compound  case  method  remark  result
Ga-Zn-O in the amorphous phase (Ga:Zn at. ratio 5:1)  O atom (bonded to 3 Ga; 3.30 Å from the defect) at an O vacancy holding two H (charge +2; as one H on metal and a hydroxyl; the missing O was bonded to 3 Ga; nearest metals Ga at 1.8 Å, Ga at 1.8 Å, Ga at 2.5 Å, Ga at 3.3 Å and Ga at 3.4 Å)  r2SCAN  not checked against measurements; a learned potential made the glass; without the cell's charged background, about 0.2 eV higher per unit of positive charge; with the core hole its sign may differ  O 1s BE shift (initial state only) vs. mean O BE of the defect-free film 0.83 eV; defect-induced initial-state shift in the O 1s binding energy of the same atom 0.03 eV
ZnSe:As (F-43m, [As] = 1.4×10²¹ cm⁻³, 6.25% of the Se sublattice)  neutral dopants in a periodic supercell, undoped r2SCAN lattice parameters, without SOC  TASK on r2SCAN geometries  the same calculation in HSE06 missed its lab check  theoretical band gap change of the undoped host at the same hole concentration in a jellium background 0.046 eV; upward shift of the absorption onset energy (pristine host, same hole density, uniform neutralising background) 0.470 eV; hole optical effective mass (undoped host, same hole concentration, jellium background) 0.723 m₀; unscreened free-carrier plasma energy of the dopant-free host under p-type jellium doping to the same carrier concentration 1.62 eV